PBEsol gives Co3Cu (space group P-6m2) a formation enthalpy of 0.07 eV atom⁻¹.
PBE predicts that orthorhombic Cu$_{2}$FBr (space group Pmmn, no. 59) has a formation enthalpy of -0.48 eV atom⁻¹.
PBEsol gives tetragonal BaSrTi$_{2}$O$_{6}$ (space group P4mm, no. 99) an electron effective mass of 0.57 m_e.
PBEsol predicts that orthorhombic Zr$_{4}$CN$_{3}$ (space group Cmmm, no. 65) (ε_[001] = +1%, uniaxial) has an electronic DOS in a window of about ±0.2 eV centered on the Fermi energy of 0.292 states/eV per atom.
optB88-vdW gives rhombohedral InPO$_{3}$ (space group R3m, no. 160) an electron effective mass of 0.15 m_e.
PBEsol gives orthorhombic WMo$_{2}$Si$_{6}$ (space group C222, no. 21) (ε_[010] = +1.6%, uniaxial) an average volume per atom of 13.4 Å^3/atom.
PBE predicts that rhombohedral CsKCl$_{2}$ (space group R$\bar{3}$m, no. 166) (under an applied pressure of 4 GPa) has a computed electronic band gap of 5.41 eV.
WC predicts that tetragonal Fe$_{2}$Ni (space group I4/mmm, no. 139) has an average volume per atom of 11.0 Å^3/atom.
PBEsol gives WSeO6 (space group P4/mmm) (at 3 GPa) a unit-cell parameter a of 5.146 Å, a c-axis lattice parameter of 3.709 Å, a theoretical density of 6.067 g/cc, an average nearest-neighbor distance ⟨d$_{NN}$⟩ of 1.791 Å and a mean bond length between the Se site and its 6 nearest neighbours of 1.787 Å.
MS2 predicts that tetragonal WGe$_{2}$ (space group I4/mmm, no. 139) (lattice parameters set to WSi$_{2}$ values) has an electronic DOS in a window of about ±0.2 eV centered on the Fermi energy of 0.158 states/eV per atom and an average Fermi velocity of 5.206 10⁵ m/s.
SevenNet-0 (machine-learned potential) predicts that AlZrTaC3 (space group C2/m) has an average volume per atom of 11.5 Å^3/atom.
LDA gives trigonal In$_{3}$P$_{2}$As (space group P3m1, no. 156) ((0001) biaxial strain, ε = +0.75%) a unit-cell parameter a of 4.197 Å, a c-axis lattice parameter of 10.16 Å, a theoretical density of 5.157 g/cc, an average nearest-neighbor distance ⟨d$_{NN}$⟩ of 2.541 Å, a shortest bond length from As to its first coordination sphere of 2.587 Å and a longest center-to-vertex distance in the As coordination polyhedron of 2.604 Å.
MACE-MPA-0 (machine-learned potential) gives alpha-Ti a minimum optical phonon frequency ω$_{min}$ at the Γ point (imaginary modes negative) of 111.3 cm^-1.
LDA gives orthorhombic IrCo$_{5}$ (space group Amm2, no. 38) a computed electronic band gap of 0.00 eV.
PBE predicts that trigonal CdZn$_{5}$S$_{4}$Se$_{2}$ (space group P3m1, no. 156) has a C13 of 37.11 GPa, a C33 of 119.2 GPa, a C44 of 22.97 GPa, a Poisson's ratio (Hill) of 0.309, a polycrystalline longitudinal sound velocity of 4.670 km/s and a transverse elastic wave velocity in the polycrystal of 2.456 km/s.
PBE predicts that tetragonal CuTaCo$_{2}$ (space group P4/mmm, no. 123) (lattice parameters set to TiTaCo$_{2}$ values) has an average nearest-neighbor distance ⟨d$_{NN}$⟩ of 2.607 Å and a mean bond length between the Cu site and its 8 nearest neighbours of 2.603 Å.